First-principles data

L12 Ni3Ge (Pm-3m), uniaxial strain ∥ [111]: +1.6%, transverse dimensions constant | PET-OMat-S (machine-learned potential) (remark: without LO-TO splitting) | highest Γ-point phonon frequency 282 cm⁻¹
lead aluminate (P6_322) | MACE-MPA-0 (machine-learned potential) | frequency of the lowest Γ-point optical mode (negative values denote imaginary frequencies) -129.4 cm⁻¹
V3N (P6_322) | HSE06 | frequency of the lowest Γ-point optical mode (negative values denote imaginary frequencies) -123.6 cm⁻¹
GaAl3As3Sb (P3m1), (0001) biaxial strain, ε = -2.4% | PBEsol | strain energy per atom 13.30 meV per atom | average of the two in-plane principal stresses (tension taken as positive) -3.780 GPa
Y2H2Te3Se (Pm) | r2SCAN+D3(BJ) | m_e* 0.69 m_0
Sr2HfZrO6 (Cm) | r2SCAN (remark: doubtful: two programs disagree under PBEsol) | a-axis length 11.70 Å
Ni2SnIn (P4/mmm) | HSE12s | density of states within about 0.2 eV of the Fermi energy 0.223 states/eV per atom | average Fermi velocity 10.95 10⁵ m/s | Hill-averaged shear modulus G_H 42.40 GPa | polycrystalline Young's modulus (Hill) 115.0 GPa | elastic constant C11 192.5 GPa | elastic constant C12 95.62 GPa
BaZnSi3 (I-4m2) | PBEsol (remark: without LO-TO splitting) | highest Γ-point phonon frequency 363 cm⁻¹
LiCdPTe4 (I-4), uniaxially strained by -0.8% along [110] | r2SCAN | strain energy per atom 0.109 meV per atom | uniaxial stress (+ tensile, − compressive) -0.121 GPa
L12 Pt3Ag | rev-vdW-DF2 (remark: doubtful) | average Fermi velocity 3.876 10⁵ m/s
CsNa2P (R-3m) | rev-vdW-DF2 (remark: doubtful: it includes the strain energy of another functional's geometry) | formation energy -0.30 eV/atom
Cd3MoN4 (Pmn2_1) | PBEsol | incompressibility 127 GPa
GeSn4C (Cm) | r2SCAN | density of states within about 0.2 eV of the Fermi energy 0.124 states/eV per atom
Al2Sn2Se3S (Fmm2), uniaxially strained by -3% along [010] | r2SCAN | a-axis length 6.224 Å | length of lattice vector b 10.84 Å | lattice constant c 12.08 Å | ρ_calc 4.567 g cm⁻³ | mean nearest-neighbour (NN) spacing 2.491 Å | minimum first-shell coordination distance d_min of Se 2.403 Å
Sb2S2Te (R-3m), (0001) biaxial strain, ε = +1.5% | PBEsol+D3 | volume per atom 25.6 Å³ per atom
CaPtN (P4_2/mmc) | PET-MAD-S 1.6 (machine-learned potential) | Hill-averaged shear modulus G_H 45.09 GPa | polycrystalline Young's modulus (Hill) 119.0 GPa | elastic constant C11 340.7 GPa | elastic constant C12 91.77 GPa | elastic constant C13 50.84 GPa | elastic constant C33 101.1 GPa